We ran r2SCAN molecular dynamics on a primary Si recoil in Si [Fd-3m] (bonded to 4 Si, 144-atom cell at 0 K, kicked along [-0.17 -0.23 1], 39° from pointing at a bonded neighbour, on a line that passes 1.5 Å from the Si atom 1.8 Å ahead, one trajectory after a recoil of 20.6 eV) and found that its kinetic energy of the struck atom (at 37.35 fs) is 6.15 eV, its kinetic energy of the struck atom (at 56.64 fs) is 0.53 eV and its kinetic energy of the struck atom (at 84.35 fs) is 0.26 eV.